harmonic transition-state theory on rev-vdW-DF2 run on CH₂OH(ad) → HCHO(ad) + H(ad) on β-Mo₂N(001) (Mo/N-terminated) (remark: this method missed its lab check on barriers) finished: common logarithm of the rate constant of the back reaction in s⁻¹ per site, at 300 °C and unit coverages = -0.6
harmonic transition-state theory on r²SCAN+rVV10//rev-vdW-DF2 run on reaction H2O* + O* → 2 OH* on Ru(0001) precovered with 11.8 O per nm², surface cell area 1.02 nm² (remark: the same calculation in rev-vdW-DF2 missed its lab check on clean surfaces' barriers) finished: common logarithm of the rate constant of the back reaction in s⁻¹ per site, at 300 °C and unit coverages = 9.7